DFT results

r2SCAN+rVV10 gives amorphous Ge34As29Se37 (remark: a learned potential made the glass) a mean Born charge (As) of -0.11 e, a mean Born charge (Ge) of 2.00 e and a mean Born charge (Se) of -1.73 e.
r2SCAN+rVV10 predicts that amorphous Sn₀.₆₆W₀.₁₈Ge₀.₁₆O₂.₁₈ (remark: a learned potential made the glass) has a mean Born charge (Ge) of 3.64 e, a mean Born charge (O) of -1.95 e, a mean Born charge (Sn) of 4.16 e and a mean Born charge (W) of 5.36 e.
r2SCAN+rVV10 predicts that amorphous Si60Al27B13 oxide (remark: a learned potential made the glass) has a mean Born charge (Al) of 2.67 e, a mean Born charge (B) of 2.17 e, a mean Born charge (O) of -1.62 e and a mean Born charge (Si) of 3.18 e.
r2SCAN+rVV10 predicts that amorphous silicon barium lanthanum oxynitride (Ba/(Si+Ba+La) = 0.26, La/(Si+Ba+La) = 0.13, N/(N+O) = 0.13) (remark: a learned potential made the glass) has a mean Born charge (Ba) of 2.67 e, a mean Born charge (La) of 3.84 e, a mean Born charge (N) of -2.27 e, a mean Born charge (O) of -1.92 e and a mean Born charge (Si) of 3.10 e.
r2SCAN+rVV10 gives amorphous Hf₀.₆₅Nb₀.₃₅O₂.₁₇ (remark: a learned potential made the glass) a mean Born charge (Hf) of 5.25 e, a mean Born charge (Nb) of 5.90 e and a mean Born charge (O) of -2.52 e.
r2SCAN+rVV10 gives amorphous silicon-boron-nitrogen-hydrogen (11 at.% Si, 39 at.% B, 27 at.% N and 23 at.% H, 2.801 g/cm3) (remark: a learned potential made the glass; the glass is under strong stress) a mean Born charge (B) of 0.95 e, a mean Born charge (H) of -0.22 e, a mean Born charge (N) of -2.39 e and a mean Born charge (Si) of 2.90 e.
r2SCAN+rVV10 predicts that amorphous silicon zirconium boron oxynitride (Zr/(Si+Zr+B) = 0.1, B/(Si+Zr+B) = 0.09, N/(N+O) = 0.16) (remark: a learned potential made the glass) has a mean Born charge (B) of 2.11 e, a mean Born charge (N) of -2.06 e, a mean Born charge (O) of -1.75 e, a mean Born charge (Si) of 3.25 e and a mean Born charge (Zr) of 4.24 e.
r2SCAN+rVV10 predicts that amorphous Ge35As17Se48 (remark: a learned potential made the glass) has a mean Born charge (As) of 0.14 e, a mean Born charge (Ge) of 2.15 e and a mean Born charge (Se) of -1.62 e.
r2SCAN+rVV10 predicts that amorphous Si62P20Zn18 oxide (remark: a learned potential made the glass) has a mean Born charge (O) of -1.61 e, a mean Born charge (P) of 3.45 e, a mean Born charge (Si) of 3.29 e and a mean Born charge (Zn) of 2.01 e.
r2SCAN+rVV10 predicts that amorphous Al55Sc35Si10 oxide (remark: a learned potential made the glass) has a mean Born charge (Al) of 2.78 e, a mean Born charge (O) of -2.00 e, a mean Born charge (Sc) of 3.53 e and a mean Born charge (Si) of 3.28 e.
r2SCAN+rVV10 predicts that amorphous SiB₂N₃H₄ (1.727 g/cm3) (remark: a learned potential made the glass) has a mean Born charge (B) of 1.74 e, a mean Born charge (H) of -0.12 e, a mean Born charge (N) of -1.86 e and a mean Born charge (Si) of 2.62 e.
r2SCAN+rVV10 predicts that amorphous Hf₀.₅₂Zr₀.₃₁Si₀.₁₇O₂ (remark: a learned potential made the glass) has a mean Born charge (Hf) of 4.96 e, a mean Born charge (O) of -2.37 e, a mean Born charge (Si) of 3.60 e and a mean Born charge (Zr) of 5.05 e.
r2SCAN+rVV10 predicts that amorphous As19Si18Sb5Se58 (remark: a learned potential made the glass) has a mean Born charge (As) of 0.91 e, a mean Born charge (Sb) of 2.28 e, a mean Born charge (Se) of -1.20 e and a mean Born charge (Si) of 2.32 e.
r2SCAN+rVV10 predicts that a-La–Mg–O (31.6 at.% La, 10.5 at.% Mg and 57.9 at.% O) (remark: a learned potential made the glass) has a mean Born charge (La) of 4.00 e, a mean Born charge (Mg) of 1.94 e and a mean Born charge (O) of -2.53 e.
r2SCAN+rVV10 gives amorphous As₀.₃₇Se₀.₆₃ (remark: a learned potential made the glass) a mean Born charge (As) of 1.70 e and a mean Born charge (Se) of -1.00 e.
r2SCAN+rVV10 gives amorphous Zr₀.₈₃Hf₀.₁Al₀.₀₇O₁.₉₇ (remark: a learned potential made the glass) a mean Born charge (Al) of 3.05 e, a mean Born charge (Hf) of 5.06 e, a mean Born charge (O) of -2.53 e and a mean Born charge (Zr) of 5.14 e.
r2SCAN+rVV10 gives amorphous Ge₀.₄Te₀.₂₂Se₀.₃₈ (remark: a learned potential made the glass) a mean Born charge (Ge) of 2.27 e, a mean Born charge (Se) of -1.68 e and a mean Born charge (Te) of -1.21 e.
r2SCAN+rVV10 gives amorphous In33Ga26Sn22Zn19 oxide (remark: a learned potential made the glass) a mean Born charge (Ga) of 2.97 e, a mean Born charge (In) of 3.27 e, a mean Born charge (O) of -2.07 e, a mean Born charge (Sn) of 3.98 e and a mean Born charge (Zn) of 2.19 e.
r2SCAN+rVV10 predicts that amorphous Hf₀.₉₃Ti₀.₀₇O₂ (remark: a learned potential made the glass) has a mean Born charge (Hf) of 5.04 e, a mean Born charge (O) of -2.50 e and a mean Born charge (Ti) of 4.57 e.
r2SCAN+rVV10 gives amorphous Hf₀.₇₇Ti₀.₁₃Si₀.₁O₂ (remark: a learned potential made the glass) a mean Born charge (Hf) of 5.04 e, a mean Born charge (O) of -2.43 e, a mean Born charge (Si) of 3.61 e and a mean Born charge (Ti) of 4.63 e.
r2SCAN+rVV10 gives amorphous As₀.₄₅Se₀.₅₅ (remark: a learned potential made the glass) a mean Born charge (As) of 1.47 e and a mean Born charge (Se) of -1.21 e.
r2SCAN+rVV10 predicts that amorphous Si₀.₈₁Ca₀.₁₉O₁.₈₁ (remark: a learned potential made the glass; the cells have voids) has a mean Born charge (Ca) of 2.31 e, a mean Born charge (O) of -1.67 e and a mean Born charge (Si) of 3.19 e.
r2SCAN+rVV10 gives amorphous silicon barium aluminum oxynitride (Ba/(Si+Ba+Al) = 0.33, Al/(Si+Ba+Al) = 0.32, N/(N+O) = 0.24) (remark: a learned potential made the glass) a mean Born charge (Al) of 2.52 e, a mean Born charge (Ba) of 2.65 e, a mean Born charge (N) of -2.24 e, a mean Born charge (O) of -1.95 e and a mean Born charge (Si) of 2.97 e.
r2SCAN+rVV10 gives amorphous Ge₀.₀₅Sb₀.₃₃Te₀.₆₂ (remark: a learned potential made the glass) a mean Born charge (Ge) of 2.46 e, a mean Born charge (Sb) of 3.49 e and a mean Born charge (Te) of -2.02 e.
r2SCAN+rVV10 predicts that amorphous Sb36Ge19Te28S17 (remark: a learned potential made the glass) has a mean Born charge (Ge) of 2.16 e, a mean Born charge (S) of -2.54 e, a mean Born charge (Sb) of 1.75 e and a mean Born charge (Te) of -1.90 e.
r2SCAN+rVV10 gives amorphous silicon yttrium boron oxynitride (Y/(Si+Y+B) = 0.28, B/(Si+Y+B) = 0.14, N/(N+O) = 0.48) (remark: a learned potential made the glass) a mean Born charge (B) of 2.01 e, a mean Born charge (N) of -2.36 e, a mean Born charge (O) of -2.05 e, a mean Born charge (Si) of 3.21 e and a mean Born charge (Y) of 3.69 e.
r2SCAN+rVV10 gives amorphous Si₀.₁₆Sb₀.₂Se₀.₆₄ (remark: a learned potential made the glass) a mean Born charge (Sb) of 2.85 e, a mean Born charge (Se) of -1.50 e and a mean Born charge (Si) of 2.39 e.
r2SCAN+rVV10 gives amorphous Sb40As20Te40 (remark: a learned potential made the glass) a mean Born charge (As) of -0.46 e, a mean Born charge (Sb) of 2.55 e and a mean Born charge (Te) of -2.33 e.
r2SCAN+rVV10 gives amorphous Ge₀.₂₇Te₀.₂₆Se₀.₂₆S₀.₂₁ (remark: a learned potential made the glass) a mean Born charge (Ge) of 2.48 e, a mean Born charge (S) of -1.59 e, a mean Born charge (Se) of -1.23 e and a mean Born charge (Te) of -0.08 e.
r2SCAN+rVV10 gives amorphous Ta₀.₆₃Hf₀.₃₇O₂.₃₁ (remark: a learned potential made the glass) a mean Born charge (Hf) of 5.24 e, a mean Born charge (O) of -2.47 e and a mean Born charge (Ta) of 5.98 e.
r2SCAN+rVV10 predicts that amorphous Si50Mg27Al23 oxide (remark: a learned potential made the glass) has a mean Born charge (Al) of 2.68 e, a mean Born charge (Mg) of 2.05 e, a mean Born charge (O) of -1.69 e and a mean Born charge (Si) of 3.11 e.
r2SCAN+rVV10 gives amorphous B₀.₅₇Si₀.₄₃O₁.₇₁ (remark: a learned potential made the glass) a mean Born charge (B) of 2.21 e, a mean Born charge (O) of -1.55 e and a mean Born charge (Si) of 3.26 e.